[DFT-r2SCAN] monoclinic GeNi5 (C2/m, monoclinic), (100) facet, d_slab = 7.4 Å: net magnetization = 0.42 μB/atom
[DFT-r2SCAN] FeCo2B (Pnma), (010) surface, 16.3 Å film: net magnetization = 1.42 μB/atom